{"formula": "RhAsS", "sg": "P213", "xc": "DFT (LDA)", "volume [Å³/atom]": 15.7}
{"formula": "trigonal ScRbGeCl6", "sg": "P312", "case": "(10-10) in-plane biaxial strain of -2.25%", "xc": "DSH", "computed smallest direct gap [eV]": 6.283}
{"formula": "InGa2AlSb4", "sg": "Amm2", "xc": "PBEsol+D3(BJ)", "volume [Å³/atom]": 29.1}
{"formula": "tetragonal NaPVO4", "sg": "I-4", "case": "constrained to the NaBVO4 lattice", "xc": "DFT (r2SCAN)", "largest spin moment on one atom [μB]": 2.231}